| compound | system | functional | remark | result |
|---|---|---|---|---|
| Ag at the Σ = 9 (114)[1-10] symmetric tilt grain boundary in fcc Cu | substitutional (Cu replaced), solute loading 3.69 atoms per nm² | r2SCAN + Landauer transport | this method missed its lab check on pure metals' clean boundaries; a lower structure may exist; may not be converged | excess specific resistance relative to the clean boundary 0.016 fΩ m²; area-normalized resistance 0.134 fΩ m²; average reflection probability R 13.1 %; G/A (Landauer) 0.9840 ×10¹⁵ S/m² |
| Mg at the Σ = 9 (114)[1-10] symmetric tilt grain boundary in fcc Rh | substitutional (Rh replaced), solute loading 3.26 atoms per nm² | LAK + Landauer transport | the same calculation in r2SCAN missed its lab check on pure metals' clean boundaries; may not be converged | excess specific resistance relative to the clean boundary 0.193 fΩ m²; area-normalized resistance 0.592 fΩ m²; average reflection probability R 58.6 %; G/A (Landauer) 0.9898 ×10¹⁵ S/m² |
| zinc at a Σ7 (321)[-111] symmetrical tilt grain boundary in face-centered cubic iridium | substitutional (Ir replaced), solute loading 3.62 atoms per nm² | LAK + Landauer transport | the same calculation in r2SCAN missed its lab check on pure metals' clean boundaries; may not be converged | excess specific resistance relative to the clean boundary 0.019 fΩ m²; area-normalized resistance 0.836 fΩ m²; average reflection probability R 62.2 %; G/A (Landauer) 0.7450 ×10¹⁵ S/m² |
| Mo-for-Al substitution at the (211) twin boundary in θ-CuAl2 | 2.71 at/nm² of solute | LAK + Landauer transport | the same calculation in r2SCAN missed its lab check on pure metals' clean boundaries; may include another fault beside the boundary; may not be converged | excess specific resistance relative to the clean boundary 0.356 fΩ m²; area-normalized resistance 1.30 fΩ m²; average reflection probability R 54.9 %; G/A (Landauer) 0.4208 ×10¹⁵ S/m² |
| interstitial O at the asymmetric 35.4° grain boundary (1 -4 1)/(-11 -4 5) (Σ27) in bcc W | site ranked 63 of 88 from the most stable by a learned potential, 0.78 solute atoms per nm² | LAK + Landauer transport | the same calculation in r2SCAN missed its lab check on pure metals' clean boundaries | excess specific resistance relative to the clean boundary 0.255 fΩ m²; area-normalized resistance 1.91 fΩ m²; mean reflection coefficient for electrons arriving from the (1 -4 1) grain 59.6 %; mean reflection coefficient for electrons arriving from the (-11 -4 5) grain 58.1 %; G/A (Landauer) 0.3081 ×10¹⁵ S/m² |
| S at a (11-24)[1-100] STGB in hcp Ru | interstitial impurity, 1.55 impurity atoms per nm² | r2SCAN + Landauer transport | this method missed its lab check on pure metals' clean boundaries; may not be converged | excess specific resistance relative to the clean boundary -0.074 fΩ m²; area-normalized resistance 0.668 fΩ m²; average reflection probability R 54.1 %; G/A (Landauer) 0.8097 ×10¹⁵ S/m² |
| W substituting for Al at the Σ5 (210)[001] symmetric tilt grain boundary in CsCl-type RuAl | 2.51 solute atoms per nm² | PBEsol + Landauer transport | the same calculation in r2SCAN missed its lab check on pure metals' clean boundaries; the solute hardly binds there; the solute's site lies off the boundary plane; may not be converged | excess specific resistance relative to the clean boundary 0.42 fΩ m²; area-normalized resistance 2.12 fΩ m²; average reflection probability R 73.9 %; G/A (Landauer) 0.3492 ×10¹⁵ S/m² |
| Mn substituting for Al at the Σ9 (221)[1-10] symmetric tilt grain boundary in CsCl-type NiAl | 1.35 solute atoms per nm² | PBEsol + Landauer transport | the same calculation in r2SCAN missed its lab check on pure metals' clean boundaries; a lower structure may exist; what a magnetic solute adds depends strongly on the functional; may not be converged | excess specific resistance relative to the clean boundary 0.030 fΩ m²; area-normalized resistance 1.09 fΩ m²; average reflection probability R 53.8 %; G/A (Landauer) 0.4919 ×10¹⁵ S/m² |
| Sc solute at the bcc Mo Σ17(530)[001] STGB | substitutional (Mo replaced), solute loading 1.15 atoms per nm² | LAK + Landauer transport | the same calculation in r2SCAN missed its lab check on pure metals' clean boundaries; may not be converged | excess specific resistance relative to the clean boundary 0.051 fΩ m²; area-normalized resistance 0.987 fΩ m²; average reflection probability R 53.3 %; G/A (Landauer) 0.5395 ×10¹⁵ S/m² |